Simulation summary

HSEsol predicts that Ru2AgCuNi2 [Pm, no. 6] has an average DOS within approximately ±0.4 eV of the Fermi level of 0.387 states/eV per atom, a spin polarization P close to the Fermi level of -34.86 % and a largest local spin magnetic moment μ_spin of 1.913 μ_B.
PBEsol gives In substituting for Fe in MnFe2Si [Fm-3m] (25% In) an average DOS within approximately ±0.4 eV of the Fermi level of 0.970 states/eV per atom, a spin polarization P close to the Fermi level of 14.83 %, a net magnetic moment of the simulation cell (spin only) of 6.042 μ_B and a largest local spin magnetic moment μ_spin of 2.760 μ_B.
HSE06 gives a neutral hafnium-on-zinc antisite in HfNi2ZnAl4 [I4/mmm, no. 139] (32 atoms/cell) an average DOS within approximately ±0.4 eV of the Fermi level of 0.311 states/eV per atom.
HSE06 predicts that a neutral niobium-on-tin antisite (10-fold site) in NbSn5 [Pmma, no. 51] (24 atoms/cell) has an average DOS within approximately ±0.4 eV of the Fermi level of 0.380 states/eV per atom.
optPBE-vdW predicts that Ti12FeCo3 [C2/m, no. 12] has an average DOS within approximately ±0.4 eV of the Fermi level of 1.258 states/eV per atom.
PBEsol gives a neutral indium monovacancy (site 1 of 5) in In5AlN5As [P1, no. 1] (24 atoms/cell) (remark: doubtful: a missing or small moment may come from starting with too little spin, or none) an average DOS within approximately ±0.4 eV of the Fermi level of 0.237 states/eV per atom.
r²SCAN predicts that Mg3Au2In4 [C2/m, no. 12] has an average DOS within approximately ±0.4 eV of the Fermi level of 0.297 states/eV per atom.
rVV10 predicts that V3Cr [C2/m, no. 12] has an average DOS within approximately ±0.4 eV of the Fermi level of 1.230 states/eV per atom.
PBEsol predicts that FeMn6Pd [Pmm2, no. 25] has an average DOS within approximately ±0.4 eV of the Fermi level of 1.337 states/eV per atom, a spin polarization P close to the Fermi level of 0.71 % and a largest local spin magnetic moment μ_spin of 1.043 μ_B.
HSE06 predicts that a neutral nickel monovacancy (site 4 of 4) in RhNi4CuAl6 [Amm2, no. 38] (24 atoms/cell) has an average DOS within approximately ±0.4 eV of the Fermi level of 0.276 states/eV per atom.
BEEF-vdW predicts that hafnium at the niobium position in beta-W-type Nb3In (sublattice concentration 1/24) (remark: doubtful: the cells may differ in a second way, such as a distortion that only some of them made, so their differences needn't come from the stated change) has an average DOS within approximately ±0.4 eV of the Fermi level of 1.239 states/eV per atom.
optB86b-vdW gives UOs3B2 [P6/mmm, no. 191] an average DOS within approximately ±0.4 eV of the Fermi level of 0.771 states/eV per atom, a spin polarization P close to the Fermi level of 21.24 % and a largest local spin magnetic moment μ_spin of 1.260 μ_B.
r²SCAN predicts that a neutral Bi interstitial in Sr2BiF2 [I4/mmm] (25-atom cell) has an average DOS within approximately ±0.4 eV of the Fermi level of 0.147 states/eV per atom.
r2SCAN+SOC gives indium at the antimony position in PdPt2Sb2 [R-3m, no. 166] (sublattice concentration 1/14) an average DOS within approximately ±0.4 eV of the Fermi level of 0.393 states/eV per atom.
MS-PBEl predicts that ordered Ta0.5Nb2.5Cd2 [Cmmm, no. 65] has an average DOS within approximately ±0.4 eV of the Fermi level of 0.624 states/eV per atom.
PBEsol gives a neutral ruthenium-on-aluminum antisite (site 1 of 3) in Ru4FeAl5 [P4/mmm, no. 123] (40 atoms/cell) an average DOS within approximately ±0.4 eV of the Fermi level of 0.817 states/eV per atom, a spin polarization P close to the Fermi level of -17.54 %, a net magnetic moment of the simulation cell (spin only) of 5.097 μ_B and a largest local spin magnetic moment μ_spin of 0.975 μ_B.
PBEsol gives a neutral platinum monovacancy (site 1 of 4) in Ca2Pt7GaP3 [I-4m2, no. 119] (26 atoms/cell) an average DOS within approximately ±0.4 eV of the Fermi level of 0.348 states/eV per atom.
r2SCAN+rVV10 gives a neutral iron-on-cobalt antisite in Fe6CoSi [P4/mmm, no. 123] (32 atoms/cell) an average DOS within approximately ±0.4 eV of the Fermi level of 0.566 states/eV per atom, a spin polarization P close to the Fermi level of -38.43 %, a net magnetic moment of the simulation cell (spin only) of 68.75 μ_B and a largest local spin magnetic moment μ_spin of 2.810 μ_B.
r²SCAN predicts that a neutral iron monovacancy in LuFe4Al8 [I4/mmm, no. 139] (26 atoms/cell) has an average DOS within approximately ±0.4 eV of the Fermi level of 0.474 states/eV per atom, a spin polarization P close to the Fermi level of -33.68 %, a net magnetic moment of the simulation cell (spin only) of 12.41 μ_B and a largest local spin magnetic moment μ_spin of 2.220 μ_B.
PBEsol predicts that Co14AgRh [Cm] has an average DOS within approximately ±0.4 eV of the Fermi level of 1.014 states/eV per atom, a spin polarization P close to the Fermi level of -48.79 %, a largest local spin magnetic moment μ_spin of 1.707 μ_B and an enthalpy of mixing ΔH_mix from the Imm2 end members Co7Rh and Co7Ag of 7.571 meV atom⁻¹.
r2SCAN+rVV10 predicts that a neutral interstitial carbon atom in Ta4CrFe3 [P4/mmm, no. 123] (32 atoms/cell) has an average DOS within approximately ±0.4 eV of the Fermi level of 0.667 states/eV per atom, a spin polarization P close to the Fermi level of 16.62 %, a net magnetic moment of the simulation cell (spin only) of 14.46 μ_B and a largest local spin magnetic moment μ_spin of 1.827 μ_B.
r²SCAN predicts that MnFeGa [I4mm] has an average DOS within approximately ±0.4 eV of the Fermi level of 1.016 states/eV per atom, a spin polarization P close to the Fermi level of -23.44 % and a largest local spin magnetic moment μ_spin of 2.783 μ_B.
r²SCAN predicts that a neutral nickel-on-aluminum antisite (13-fold site) in NiAl4 [I4/mmm, no. 139] (45 atoms/cell) has an average DOS within approximately ±0.4 eV of the Fermi level of 0.374 states/eV per atom.
HSE06 gives a neutral Ru vacancy in YRuGa [P-6m2] (36-atom cell) an average DOS within approximately ±0.4 eV of the Fermi level of 0.547 states/eV per atom.